Simulation summary

formula  space group  functional  remark  result
C₄H₅BrAtN₃  No. 2  DD-r²SCANH  -  calculated smallest direct gap 3.897 eV
Ti₆Ga₂S  No. 225  PBEsol+DMFT  -  largest lasting moment of a d shell in the paramagnet 0.118 μB; largest instantaneous moment of a d shell 1.652 μB
Nb₅Se₄  No. 87  SevenNet-l3i5 (machine-learned potential)  -  bulk modulus 92 GPa
K₆ZnCdH₁₀  No. 121  PBEsol  -  volume 17.5 Å³/atom
BiSbSTe₂  No. 44  OFR2  -  density of states within about 0.2 eV of the Fermi level 0.647 states/eV per atom
BAl₂P₂As  No. 156  B3PW91  -  calculated band gap 2.15 eV
Mn₂CoSi  No. 139  r2SCAN  doubtful  net magnetic moment 0.75 μB/atom
CuFeBr₂I₂  No. 1  r²SCAN+rVV10  doubtful  hole mass (harmonic mean over directions) 1.582 m_e